Task: estimate the DFT-r2SCAN result for ordered CuBSe0.5S1.5 (C2).
Answer: shear modulus 64.3 GPa, Young's modulus 163 GPa, Poisson ratio 0.27, density 4.57 g/cm³, hydrostatic bulk modulus 116 GPa and universal anisotropy index 0.56

Task: estimate the DFT-r2SCAN result for BGe2NaO6 (C2/c).
Answer: calculated band gap 4.22 eV

Q: What does DFT-r2SCAN give for BaMg6In2 intermetallic (P4/mmm)?
A: The reflectance (450 nm) is 69 %, the reflectance (550 nm) is 69 %, the reflectance (633 nm) is 72 % and the reflectance (650 nm) is 72 %.

Task: estimate the DFT-r2SCAN result for CdNpMoO6 (P42nm).
Answer: energy of formation -2.38 eV per atom

Q: What does r2SCAN+U shifted to the HSE06 gap give for MnFeF5 (manganese iron fluoride) (C2/c)?
A: The refractive index at 589 nm (along c) is 1.56, the refractive index at 589 nm (along b) is 1.70 and the refractive index at 589 nm (perpendicular to the bc plane) is 1.76.

Q: What does DFT-r2SCAN give for Rb2Cr4O13 (P21/c)?
A: The electrons per atom (filled shells, Rb 4p) is 6.0, the band centre from the valence band top (filled shells, Rb 4p) is -7.77 eV, the electrons per atom (filled shells, Cr 3d) is 3.9, the band centre from the valence band top (filled shells, Cr 3d) is -3.70 eV, the electrons per atom (filled shells, O 2p) is 4.6 and the band centre from the valence band top (filled shells, O 2p) is -2.26 eV.

Q: What does DFT-r2SCAN give for Sr3Au4Zn2 intermetallic (C2/m)?
A: The calculated band gap is 0.00 eV.

Task: estimate the DFT-r2SCAN result for Ba3Pd4Au4 intermetallic (I-43m).
Answer: interband ε2 (3 eV) 8.8 and interband ε2 (5 eV) 5.2